DFT results

monoclinic WCo4Rh4 in #8, under biaxial strain of +2% in the (100) plane, other dimensions fixed by HSE12 -> computed bandgap 0.00 eV
orthorhombic C6H6O7 in #19, 1.5 GPa by optB86b-vdW -> computed bandgap 4.33 eV